- terbium-doped HfO2 in the polar Pca2_1 phase, Tb on 12.5% of cation sites with compensating V_O on 3.12% of O sites, stress-free, Hf28Tb4O62 SQS supercell, one configuration: DFT (LDA) (remark: not checked against measurements) bulk modulus (Voigt–Reuss–Hill average) 222 GPa, polycrystalline shear modulus in the Hill approximation 93 GPa